Pca2₁ Hf$_{0.5}$Zr$_{0.5}$O$_{2}$ with 12.5% Ga on cation sites, compensated by vacancies on 3.12% of O sites, epitaxially strained to the (111) plane of the polar phase at 0% biaxial strain, in its own lowest-energy orientation, single Hf$_{14}$Zr$_{14}$Ga$_{4}$O$_{62}$ SQS by DFT-PBEsol (remark: not checked against measurements) => pseudocubic lattice parameter, shortest axis 5.010 Å, middle pseudocubic lattice parameter 5.069 Å, longest pseudocubic lattice parameter 5.240 Å
polar orthorhombic (Pca21) HfO2 with Gd on 12.5% of the cation sites and compensating vacancies on 3.12% of the O sites, clamped to the polar phase's (111) plane at +2% biaxial strain, in its own lowest orientation, one quasi-random Hf28Gd4O62 cell by DFT-r2SCAN (remark: not checked against measurements) => pseudocubic lattice parameter, shortest axis 5.147 Å, middle pseudocubic lattice parameter 5.151 Å, longest pseudocubic lattice parameter 5.303 Å
tetragonal (P42/nmc) HfO2 with Ag on 6.25% of the cation sites and compensating vacancies on 4.69% of the O sites, stress-free, one quasi-random Hf30Ag2O61 cell by DFT-PBEsol (remark: not checked against measurements; the tetragonal cell is distorted, and is tetragonal only on average) => pseudocubic lattice parameter, shortest axis 5.081 Å, middle pseudocubic lattice parameter 5.085 Å, longest pseudocubic lattice parameter 5.124 Å
Pca2₁ HfO$_{2}$ with 6.25% Y on cation sites, compensated by vacancies on 1.56% of O sites, epitaxially strained to the (111) plane of the polar phase at +3% biaxial strain, in its own lowest-energy orientation, single Hf$_{30}$Y$_{2}$O$_{63}$ SQS by r²SCAN+rVV10 (remark: not checked against measurements) => pseudocubic lattice parameter, shortest axis 5.104 Å, middle pseudocubic lattice parameter 5.118 Å, longest pseudocubic lattice parameter 5.311 Å
monoclinic HfO$_{2}$ of space group P21/c doped with La at a 3.12% cation-site fraction and H at a 1.56% anion-site fraction, stress-free, Hf$_{31}$LaO$_{63}$H SQS supercell, one configuration by r²SCAN+rVV10 (remark: not checked against measurements) => pseudocubic lattice parameter, shortest axis 5.109 Å, middle pseudocubic lattice parameter 5.197 Å, longest pseudocubic lattice parameter 5.268 Å
Ti-doped antipolar orthorhombic Pbca Hf$_{0.75}$Zr$_{0.25}$O$_{2}$ with 3.12% of the cation sites occupied by Ti, stress-free, Hf$_{23}$Zr$_{8}$TiO$_{64}$ SQS supercell, one configuration by DFT-PBEsol (remark: not checked against measurements) => pseudocubic lattice parameter, shortest axis 4.989 Å, middle pseudocubic lattice parameter 5.045 Å, longest pseudocubic lattice parameter 5.218 Å
polar orthorhombic (Pca21) HfO2 with Y on 6.25% of the cation sites and Ta on 6.25% of the cation sites, clamped to the polar phase's (001) plane at -2% biaxial strain, in its own lowest orientation, one quasi-random Hf28Y2Ta2O64 cell by DFT-r2SCAN (remark: not checked against measurements) => pseudocubic lattice parameter, shortest axis 4.941 Å, middle pseudocubic lattice parameter 5.150 Å, longest pseudocubic lattice parameter 5.273 Å
Pca2₁ ZrO$_{2}$ with 6.25% Nd on cation sites, compensated by vacancies on 1.56% of O sites, epitaxially strained to the (001) plane of the polar phase at -2% biaxial strain, in its own lowest-energy orientation, single Zr$_{30}$Nd$_{2}$O$_{63}$ SQS by DFT-PBEsol (remark: not checked against measurements) => pseudocubic lattice parameter, shortest axis 4.972 Å, middle pseudocubic lattice parameter 5.173 Å, longest pseudocubic lattice parameter 5.302 Å
Ge/Ce co-doped tetragonal Hf$_{0.5}$Zr$_{0.5}$O$_{2}$ (P42/nmc) with 3.12% Ge and 3.12% Ce on the cation sites, stress-free, Hf$_{15}$Zr$_{15}$GeCeO$_{64}$ SQS supercell, one configuration by DFT-PBEsol (remark: not checked against measurements) => pseudocubic lattice parameter, shortest axis 5.063 Å, middle pseudocubic lattice parameter 5.069 Å, longest pseudocubic lattice parameter 5.175 Å
tetragonal (P42/nmc) Hf0.5Zr0.5O2 with Pr on 12.5% of the cation sites and compensating vacancies on 3.12% of the O sites, stress-free, one quasi-random Hf14Zr14Pr4O62 cell by DFT-r2SCAN (remark: not checked against measurements; the tetragonal cell is distorted, and is tetragonal only on average; the atoms moved further after the cell was relaxed, which leaves some stress) => pseudocubic lattice parameter, shortest axis 5.148 Å, middle pseudocubic lattice parameter 5.151 Å, longest pseudocubic lattice parameter 5.203 Å
Ge-doped monoclinic Hf$_{0.75}$Zr$_{0.25}$O$_{2}$ (P21/c) with 3.12% of cation sites substituted, stress-free, Hf$_{23}$Zr$_{8}$GeO$_{64}$ SQS supercell, one configuration by DFT-r2SCAN (remark: not checked against measurements) => pseudocubic lattice parameter, shortest axis 5.117 Å, middle pseudocubic lattice parameter 5.166 Å, longest pseudocubic lattice parameter 5.320 Å
vacancy-containing Hf$_{0.5}$Zr$_{0.5}$O$_{2}$, antipolar o-phase (Pbca), 3.12% of O lattice sites unoccupied without compensation, epitaxially strained to the (111) plane of the polar phase at 0% biaxial strain, in its own lowest-energy orientation, single Hf$_{16}$Zr$_{16}$O$_{62}$ SQS by DFT-PBEsol (remark: not checked against measurements) => pseudocubic lattice parameter, shortest axis 5.020 Å, middle pseudocubic lattice parameter 5.038 Å, longest pseudocubic lattice parameter 5.234 Å